Q: What does r2SCAN give for lutetium gallium garnet (Lu3Ga5O12) (Ia-3d) (300 K)?
A: The phonon thermal conductivity κph in grains of size 100 nm is 2.9 W/m·K, the CV/V is 2.80 MJ/(m³ K), the heat-capacity-weighted anharmonic linewidth (% of frequency) is 2.0 and the size of cubic forces relative to harmonic forces in per cent for classical thermal motion is 15.

Task: estimate the r2SCAN result for CaCu3Sn4O12 (Im-3) (600 K).
Answer: phonon thermal conductivity κph in grains of size 100 nm 2.5 W/m·K, CV/V 3.42 MJ/(m³ K), heat-capacity-weighted anharmonic linewidth (% of frequency) 6.1 and size of cubic forces relative to harmonic forces in per cent for classical thermal motion 22

Q: What does r2SCAN give for lanthanum carbonate hydroxide (La(CO3)(OH)) (P212121) (300 K)?
A: The phonon thermal conductivity κph in grains of size 100 nm is 1.7 W/m·K, the lattice thermal diffusivity is 0.89 mm²/s and the heat-capacity-weighted anharmonic linewidth (% of frequency) is 3.4.